Simulation summary

* TiO2 (rutile phase, 8-f.u. supercell, 5 Ti replaced with Ge), single SQS, relaxed to zero stress: r2SCAN+rVV10 (remark: not checked against measurements) energy above the phase-separated mixture of 0.375 rutile TiO2 and 0.625 rutile GeO2 73.4 meV per formula unit